First-principles data

When MnTiVS4 (Cm, no. 8) is calculated with PBEsol, the density of states within about 0.2 eV of the Fermi level is 0.523 states/eV per atom, the spin polarisation near the Fermi level is -9.07 % and the largest spin moment on one atom is 1.220 μB. We ran r2SCAN+D3(BJ)-ATM on the (11-20) surface of CaScCu2Ga2 (P-3m1) (4.3 Å film) and found that its density of states within about 0.2 eV of the Fermi level is 0.520 states/eV per atom. When the (100) surface of VGeSb (P4/nmm) (3.6 Å film) is calculated with PBEsol, the density of states within about 0.2 eV of the Fermi level is 0.593 states/eV per atom, the spin polarisation near the Fermi level is 30.78 % and the largest spin moment on one atom is 1.667 μB. When the (11-20) facet of Mg2InN (R-3m, no. 166) (6.4 Å film) is calculated with r2SCAN, the density of states within about 0.2 eV of the Fermi level is 0.191 states/eV per atom. We ran HSE06 on Au2Sn3 (R-3c, no. 167) and found that its density of states within about 0.2 eV of the Fermi level is 0.368 states/eV per atom. We ran r2SCAN+SOC on the (101) surface of TaPd (P4/mmm) (11.5 Å film) and found that its density of states within about 0.2 eV of the Fermi level is 0.959 states/eV per atom. We ran HSE06 on a (10-10) film of CoNiGe (about 11 Å thick (on the ordered crystal's own axes), with Pt for the outermost Co) and found that its density of states within about 0.2 eV of the Fermi level is 0.255 states/eV per atom, its spin polarisation near the Fermi level is -20.30 % and its largest spin moment on one atom is 1.709 μB. When the (110) facet of MgTa4Rh5 (P4/mmm, no. 123) (8.2 Å film) is calculated with r2SCAN+SOC, the density of states within about 0.2 eV of the Fermi level is 0.921 states/eV per atom. We ran r2SCAN on the (010) facet of La2Fe2Al2C (C2/m, no. 12) (4.2 Å film) and found that its density of states within about 0.2 eV of the Fermi level is 0.729 states/eV per atom. When a slab model of the (001) surface of Ni5SnAs2 (about 11 Å thick (on the ordered crystal's own axes), with Sb for the outermost As) is calculated with r2SCAN, the density of states within about 0.2 eV of the Fermi level is 0.612 states/eV per atom. We ran HSE06 on the (100) facet of Pd3In2As (Cmc21, no. 36) (5.8 Å film) (remark: doubtful: the cells may differ in a second way, such as a distortion that only some of them made, so their differences needn't come from the stated change) and found that its density of states within about 0.2 eV of the Fermi level is 0.362 states/eV per atom. When a sheet of PtNb2Te6 (C2/m) (2 layers) is calculated with vdW-DF-C09, the density of states within about 0.2 eV of the Fermi level is 0.265 states/eV per atom.